First-principles data

Crystal; Space group; Case; Method; Remark; Result
Mg2SnSiP4; I-4; bismuth replacing tin, sublattice concentration 1/8; AM05; doubtful: the moment doesn't fit the electron count, so bands are partly filled on this k-mesh; "net spin moment of the cell 0.748 μB; largest spin moment on one atom 0.061 μB"
Mg2Cd3S3Se2 (100); Imm2; thickness t = 4.2 Å; r²SCAN; -; ionization energy 6.0 eV
SrIn5; F-43m; cadmium replacing indium (6-fold site), sublattice concentration 1/20; PBEsol; doubtful; density of states within about 0.4 eV of the Fermi level 0.529 states/eV per atom
PdTeI; P42/mmc; copper replacing palladium, sublattice concentration 1/8; r²SCAN; -; density of states within about 0.4 eV of the Fermi level 0.439 states/eV per atom
Sc4AsSe4; I4/m; -; LDA; -; density of states within about 0.2 eV of the Fermi level 0.326 states/eV per atom
VPt6Pd; P4/mmm; -; PBEsol; -; density of states within about 0.4 eV of the Fermi level 1.078 states/eV per atom
RhSbO4 (100); I41md; thickness t = 9.8 Å; HSE06; doubtful: it includes the strain energy of another functional's geometry; surface energy 1.4 J/m2
BaIr2BP; I4mm; gallium replacing boron, sublattice concentration 1/5; r2SCAN+SOC; -; density of states within about 0.4 eV of the Fermi level 0.268 states/eV per atom
K2Ir2Te3Se; Cm; -; MACE-MPA-0 (machine-learned potential); -; formation energy -0.5 eV/atom
NbCrN; P4/nmm; (110) surface, 6.4 Å film; mBEEF; -; density of states within about 0.2 eV of the Fermi level 0.518 states/eV per atom
V2CGe; R3m; neutral carbon vacancy, 28 atoms/cell; r2SCAN+rVV10; -; density of states within about 0.4 eV of the Fermi level 0.600 states/eV per atom
Na4BaAs2; R-3m; -; PET-OMAD-S+D3(BJ) (machine-learned potential); -; "elastic constant C44 17.47 GPa; Poisson's ratio (Hill average) 0.228; longitudinal speed of sound in a polycrystal 3.982 km/s; transverse speed of sound in a polycrystal 2.363 km/s; elastic Debye temperature 267.0 K"
VWRhPt; Pmmm; Fe substituting for W, 1 in 8; r²SCAN; doubtful; "density of states within about 0.4 eV of the Fermi level 0.614 states/eV per atom; spin polarisation near the Fermi level -4.51 %; net spin moment of the cell 0.977 μB; largest spin moment on one atom 3.152 μB"
Sc3NiAl3Si2; -; (10-10) film, ~11 Å thick, indexed on the ordered crystal's axes, outermost Sc replaced by Y; mBEEF; -; work function 2.9 eV
Li3PS4; I-42m; -; r²SCAN; -; hole mass (harmonic mean over directions) 1.439 m_e
NbV4W5; P4/mmm; -; SevenNet-0 (machine-learned potential); -; "elastic constant C44 20.86 GPa; Poisson's ratio (Hill average) 0.434; longitudinal speed of sound in a polycrystal 4.543 km/s; transverse speed of sound in a polycrystal 1.550 km/s; elastic Debye temperature 211.2 K"
NbRh2Zn (100); I4/mmm; thickness t = 6.1 Å; optB88-vdW; doubtful: it includes the strain energy of another functional's geometry; surface energy 2.4 J/m2
La2CeIn2; Immm; -; PBEsol; -; computed band gap 0.0 eV
WP; P-6m2; -; r2SCAN-L; -; density of states within about 0.4 eV of the Fermi level 0.406 states/eV per atom
Mn4Al3GaGe4; I4mm; -; PET-OMat-S (machine-learned potential); -; "transverse speed of sound in a polycrystal 3.054 km/s; elastic Debye temperature 411.9 K"
Cd5ZnS3Se3; R3; neutral cadmium vacancy (site 1 of 3), 24 atoms/cell; PBEsol; doubtful; "net spin moment of the cell 0.499 μB; largest spin moment on one atom 0.107 μB"
SmAuBi2 (100); P4/nmm; thickness t = 4.6 Å; PBEsol; -; surface energy 0.6 J/m2
MgAl2B6; -; (10-10) film, ~14 Å thick ({11-20} of the parent hexagonal lattice); r²SCAN; doubtful; work function 5.1 eV
InBi (010); Pmmn; thickness t = 11.3 Å; r²SCAN; -; computed band gap 0.0 eV